Simulation summary

We ran HSE06 hybrid DFT on O_i in a-In-Ga-O (In:Ga = 3:1) (site relaxing to an O–O peroxide dimer in the 0 charge state, with neighbors Ga at 1.95 Å and In at 2.22 Å on one end, Ga at 1.93 Å and In at 2.33 Å on the other) (remark: a learned potential made the glass; not checked against measurements, and a related check on crystals missed; the RPA puts such levels lower in energy; one site in one model) and found that its transition level below conduction band (0/-2) is 0.47 eV.
When the N-for-O substitution in amorphous In-Zn oxide with 1 In to every 1 Zn (first shell of the O site before the defect is introduced: Zn at 1.93 Å, In at 2.11, 2.13 and 2.62 Å) is calculated with HSE06 hybrid DFT (remark: a learned potential made the glass; not checked against measurements, and a related check on crystals missed; the RPA puts such levels lower in energy; one site in one model), the transition level below conduction band (+1/-1) is 0.61 eV.
When Y on N's site in free-standing monolayer h-BN is calculated with r2SCAN+rVV10 (remark: the conduction band edge is a weakly bound state; such values missed their lab check), the transition level below conduction band (+2/+1) is 6.19 eV.
We ran HSE06 (relaxed in HSE06) on interstitial O in amorphous InGaZnO4 (at a site where it rests at charge 0 as a peroxide ion, with O bonded to Ga at 1.99 Å, Zn at 2.06 Å, In at 2.30 Å, and O bonded to Zn at 1.99 Å, Zn at 2.20 Å) (remark: a learned potential made the glass; not checked against measurements, and a related check on crystals missed; the RPA puts such levels lower in energy; one site in one model) and found that its transition level below conduction band (0/-2) is 1.35 eV.
When an interstitial O₂ in amorphous InGaZnO_x (In:Ga:Zn = 5:1:6) (mean over near-void sites) is calculated with HSE06 hybrid DFT (remark: a learned potential made the glass; not checked against measurements, and a related check on crystals missed), the transition level below conduction band (0/-2) is 0.48 eV, the transition level below conduction band (0/-1) is 0.70 eV and the transition level below conduction band (-1/-2) is 0.27 eV.
We ran HSE06 hybrid DFT on a +2 charged peroxide defect (self-trapped holes) in amorphous indium gallium zinc oxide (In:Ga:Zn = 2:1:3) (arithmetic mean over sites at the VB maximum) (remark: a learned potential made the glass; not checked against measurements, and a related check on crystals missed) and found that its transition level below conduction band (+2/0) is 1.43 eV and its transition level above valence band (+2/0) is 0.78 eV.
When N occupying the oxygen site in amorphous 4:1:1 In-Ga-Zn oxide (O site, d(In–O) = 2.07, 2.10, 2.23 Å in the defect-free cell) is calculated with DD-PBE0 (remark: a learned potential made the glass; not checked against measurements, and a related check on crystals missed; a single hole may be bound too weakly; one site in one model), the transition level below conduction band (+1/0) is 0.12 eV, the transition level below conduction band (0/-1) is 0.64 eV, the transition level above valence band (+1/0) is 2.78 eV and the transition level above valence band (0/-1) is 2.27 eV.
We ran HSE06 hybrid DFT on interstitial H in amorphous In-Ga-Zn oxide (In:Ga:Zn = 2:1:1) (mean over samples) (remark: a learned potential made the glass; not checked against measurements; the RPA puts such levels lower in energy) and found that its transition level below conduction band (+1/-1, between each charge's most stable site, counting only the hydride at -1) is -1.02 eV.